DFT results

crystal & space group & case & method & remark & result \\
\hline
trigonal RbAl(SeO$_4$)$_2$ & No. 147 & - & AFQMC on cohesion (with the RPA's size correction) & - & AFQMC cohesive energy 4.18 eV per atom; correlation fraction of the cohesive energy (E$_{coh}$^corr/E$_{coh}$) 51 % \\
CrHfO5 & P4/n & - & r²SCAN+rVV10 & - & net spin moment 0.00 μB per atom \\
rhombohedral Ga$_2$V$_2$S$_5$ & No. 160 & double counting: following, kelvin: 600 & r²SCAN+DMFT at 600 K, paramagnetic & - & DMFT long-time local moment along one axis in the paramagnetic state, maximum over sites 2.84 μB \\
orthorhombic Ga$_2$Te$_3$ & No. 44 & - & r²SCAN+rVV10 & - & net spin moment 0.00 μB per atom \\
tetragonal BaLaV$_2$O$_6$ & No. 123 & double counting: following, bands: r2scan, kelvin: 600 & r²SCAN+DMFT at 600 K & - & magnetic-ion PDOS normalized to the total DOS at the poorer DMFT gap edge (0 when the gap is absent or determined by a wide band) 0.00 % \\
TaNbGe2As6 & C2/m & - & r²SCAN+rVV10 & - & net spin moment 0.00 μB per atom \\
monoclinic Cu$_2$CdSiSeS$_3$ & No. 8 & - & DFT-r2SCAN & - & theoretical density 4.63 g/cc; ΔE vs. competing phases 14 meV per atom; crystal binding energy relative to isolated atoms 3.71 eV per atom \\
Fe2RhAl3 & C2/m & - & DFT-r2SCAN & - & average volume per atom 12.9 Å^3/atom \\
hexagonal FeF$_3$ & No. 191 & - & DFT-r2SCAN & - & theoretical band gap 2.53 eV \\
monoclinic AuCrF$_7$ & No. 4 & - & r²SCAN+U+rVV10 & - & theoretical density 5.57 g/cc; ΔE vs. competing phases 27 meV per atom \\
Y2GaP3 & P2/m & no spin & r²SCAN+rVV10 & - & average volume per atom 22.1 Å^3/atom \\
NiTeO4 & I41md & - & r²SCAN+U & - & net spin moment 0.00 μB per atom \\
tetragonal NaLaCu$_2$O$_4$ & No. 139 & - & r²SCAN+U & - & bulk modulus B 137 GPa \\
PON & I212121 & - & diffusion Monte Carlo on cohesion (with LDA's fixed nodes, against r²SCAN) & - & DMC correction to the cohesive energy -0.04 eV per atom \\
orthorhombic Sr$_3$Zn$_2$O$_5$ & No. 63 & - & DFT-r2SCAN & - & theoretical density 5.11 g/cc; crystal binding energy relative to isolated atoms 4.62 eV per atom \\
orthorhombic AcFeGe$_2$ & No. 63 & - & DFT-r2SCAN & - & average volume per atom 21.9 Å^3/atom \\
triclinic TlAgHg$_2$Si$_2$O$_2$F$_{12}$ & No. 1 & - & DFT-HSE06 & - & theoretical band gap 1.64 eV \\
tetragonal Fr$_2$SrCdAt$_6$ & No. 87 & (101) face & r²SCAN+rVV10 & perhaps lowered by a distortion & γ$_{surf}$ 0.22 J m⁻² \\
tetragonal Ce$_2$Co$_3$P$_2$N$_2$ & No. 107 & - & r²SCAN+rVV10 & - & average volume per atom 13.3 Å^3/atom \\
rhombohedral Na$_7$GaCr$_{10}$O$_{20}$ & No. 160 & - & r²SCAN+U & - & theoretical density 4.54 g/cc \\
triclinic K$_2$Co(SeO$_4$)$_2$·2H$_2$O & No. 2 & - & r²SCAN+U & - & theoretical density 3.21 g/cc; ΔE vs. competing phases -17 meV per atom \\
AgAsSe3 & C2 & - & r²SCAN+rVV10 & - & average volume per atom 27.2 Å^3/atom \\
tetragonal Be$_2$O(CN$_2$) & No. 115 & - & DFT-r2SCAN & - & average volume per atom 8.3 Å^3/atom \\
tetragonal Sr$_2$LaScO$_5$ & No. 113 & - & DFT-r2SCAN & - & formation energy per atom -3.40 eV per atom \\